SnGe4Si in Pm, In substituting for Sn (next to 3 Ge and 1 Si), 1 in 4 by rev-vdW-DF2 => density of states within about 0.4 eV of the Fermi level 0.128 states/eV per atom
Al2Ti in I4/mmm by TM => density of states within about 0.4 eV of the Fermi level 0.647 states/eV per atom
TiPd2Au4 in C2/m, Sc substituting for Ti, 1 in 4 by optB88-vdW => density of states within about 0.4 eV of the Fermi level 0.506 states/eV per atom
V2Nb3HfN6 in P3m1, lead dopant on a hafnium site (Pb_{Hf}), substituted fraction x = 1/4 by PBEsol => density of states within about 0.4 eV of the Fermi level 0.352 states/eV per atom